{"compound": "bilayer of PtSSe (Se-Pt-S from the bottom) on GaS midway between AbbA BaC and AbbA CbA stacking", "system": "stacking written from the bottom layer up, anion sites capitalized, lattice mismatch fully accommodated by strain", "method": "optB86b-vdW", "remark": "not checked against measurements; sensitive to the choice of valence shells", "total energy minus that of the AbbA BaC structure [meV per unit cell]": 14.21, "van der Waals gap (distance between facing atomic planes) [Å]": 3.247}